DFT results

Q: What does r²SCAN give for the C-Cl pair (interstitial C and Cl on Mo's site) in Mo [Im-3m] (108-site supercell, 2.76 Å apart, sharing no host neighbours, C beside 5 Mo)?
A: The distance of the chlorine atom from its nominal lattice position is 0.54 Å.